First-principles data

With r2SCAN+rVV10, we obtain for Hg2Ga2S3Se [Cm] a ΔE<sub>f</sub> of -0.35 eV per atom.

With DFT-PBEsol, we obtain for AgCuZnSiTe4 [I-4] a ΔE<sub>f</sub> of -0.12 eV per atom.

With SevenNet-0 (machine-learned potential), we obtain for YScAl<sub>2</sub>N<sub>4</sub> [R3m] a ΔE<sub>f</sub> of -1.36 eV per atom.

With hybrid DFT (HSE06), we obtain for Li<sub>2</sub>IrIn [F-43m] a ΔE<sub>f</sub> of -0.31 eV per atom.

Calculations on CaBiS3 [C2/m] with DFT-PBEsol yield a ΔE<sub>f</sub> of -0.94 eV per atom.

With DFT (LDA), we obtain for SrSnSe<sub>2</sub> [R-3m] a ΔE<sub>f</sub> of -1.32 eV per atom.

Calculations on Ga<sub>4</sub>AlNAs<sub>4</sub> [R3m] with DFT (LDA) yield a ΔE<sub>f</sub> of -0.30 eV per atom.

With DFT-PBEsol, we obtain for ordered Ga<sub>0.25</sub>Al<sub>0.75</sub>P<sub>0.25</sub>As<sub>0.75</sub> [R3m] a ΔE<sub>f</sub> of -0.43 eV per atom.